{"formula": "terbium copper antimonide TbCuSb2", "sg": "P4/nmm", "case": "(100) surface plane, film thickness 4.3 Å", "xc": "PBEsol+SOC", "work function [eV]": 3.90}